Relaxed structures from a DFT study of the reaction Rh(Me-amd)(CO)2* → Rh(CO)2* + Me-amd* on Rh(111) precovered with 23.5 B per nm²

They can include metastable forms and reference structures, such as a clean host or a free molecule. Learned potentials proposed many of the starting structures, and made any amorphous part.

A slab (B37Rh100), relaxed in rev-vdW-DF2 with the first 50 atoms held:
137
Lattice="13.4753 0 0 -6.7377 11.67 0 0 0 27.5" pbc="T T F"
Rh 0 1.556 6
Rh 2.695 1.556 6
Rh 5.39 1.556 6
Rh 8.085 1.556 6
Rh 10.78 1.556 6
Rh -1.347 3.89 6
Rh 1.348 3.89 6
Rh 4.043 3.89 6
Rh 6.738 3.89 6
Rh 9.433 3.89 6
Rh -2.695 6.224 6
Rh 0 6.224 6
Rh 2.695 6.224 6
Rh 5.39 6.224 6
Rh 8.085 6.224 6
Rh -4.043 8.558 6
Rh -1.347 8.558 6
Rh 1.348 8.558 6
Rh 4.043 8.558 6
Rh 6.738 8.558 6
Rh -5.39 10.892 6
Rh -2.695 10.892 6
Rh 0 10.892 6
Rh 2.695 10.892 6
Rh 5.39 10.892 6
Rh 1.348 0.778 8.2
Rh 4.043 0.778 8.2
Rh 6.738 0.778 8.2
Rh 9.433 0.778 8.2
Rh 12.128 0.778 8.2
Rh 0 3.112 8.2
Rh 2.695 3.112 8.2
Rh 5.39 3.112 8.2
Rh 8.085 3.112 8.2
Rh 10.78 3.112 8.2
Rh -1.347 5.446 8.2
Rh 1.348 5.446 8.2
Rh 4.043 5.446 8.2
Rh 6.738 5.446 8.2
Rh 9.433 5.446 8.2
Rh -2.695 7.78 8.2
Rh 0 7.78 8.2
Rh 2.695 7.78 8.2
Rh 5.39 7.78 8.2
Rh 8.085 7.78 8.2
Rh -4.043 10.114 8.2
Rh -1.347 10.114 8.2
Rh 1.348 10.114 8.2
Rh 4.043 10.114 8.2
Rh 6.738 10.114 8.2
Rh 0 9.336 10.311
Rh 2.695 9.344 10.341
Rh -5.39 9.355 10.342
Rh 2.691 0.007 10.409
Rh 5.38 0.002 10.378
Rh 8.086 0.001 10.385
Rh 10.779 0.004 10.401
Rh 1.346 2.338 10.394
Rh 4.022 2.332 10.354
Rh 6.747 2.335 10.372
Rh 9.413 2.331 10.408
Rh 12.123 2.332 10.364
Rh -0.005 4.665 10.391
Rh 2.675 4.668 10.353
Rh 5.387 4.668 10.357
Rh 8.085 4.674 10.38
Rh 10.772 4.666 10.376
Rh -1.357 6.997 10.361
Rh 1.335 6.992 10.354
Rh 4.044 6.997 10.355
Rh 6.728 7.004 10.363
Rh 9.427 6.992 10.368
Rh 5.39 9.337 10.351
Rh -2.69 9.36 10.372
Rh 6.733 11.663 10.388
Rh -0.033 1.539 12.542
Rh 4.054 3.91 12.542
Rh -4.029 8.549 12.523
Rh 1.418 8.518 12.515
Rh 4.021 8.53 12.544
Rh 5.403 1.554 12.602
Rh -1.36 3.873 12.628
Rh 6.785 3.923 12.63
Rh 9.437 3.876 12.647
Rh 0.021 6.197 12.628
Rh 2.754 6.235 12.599
Rh 8.084 6.226 12.613
Rh 6.742 8.539 12.598
Rh -1.325 8.558 12.584
Rh -0.009 10.916 12.574
Rh 8.071 1.594 12.71
Rh 10.762 1.592 12.669
Rh 5.379 6.246 12.716
Rh -5.455 10.863 12.718
Rh 5.393 10.854 12.72
Rh 2.68 1.535 12.834
Rh -2.711 6.238 12.782
Rh 2.694 10.946 12.812
Rh 1.337 3.86 12.89
Rh -2.691 10.848 12.94
B 0.049 9.27 13.875
B 5.531 3.157 14.033
B -2.65 4.591 14.18
B 2.85 4.785 14.181
B 9.295 5.329 14.237
B 1.456 5.743 14.219
B -1.15 7.114 14.21
B -2.575 7.957 14.242
B -5.25 9.138 14.157
B 2.888 9.385 14.232
B 11.863 0.655 14.339
B -0.183 3.071 14.321
B 5.58 7.867 14.309
B 6.858 0.391 14.382
B 1.568 0.511 14.391
B 4.181 2.098 14.395
B 5.693 4.819 14.387
B 1.189 10.469 14.381
B 3.48 0.444 14.519
B 5.199 0.513 14.454
B 10.135 0.659 14.5
B 7.348 7.718 14.549
B -3.5 9.243 14.494
B 4.643 9.191 14.453
B -4.321 10.688 14.524
B 4.198 10.778 14.453
B 8.509 0.509 14.566
B -0.083 1.269 14.691
B 1.264 2.225 14.735
B 2.662 3.066 14.668
B 6.307 6.371 14.697
B 4.176 3.833 14.789
B -1.067 4.438 14.768
B 8.003 6.149 14.766
B 0.651 7.294 14.774
B 1.405 8.773 14.795
B -0.16 5.874 14.893
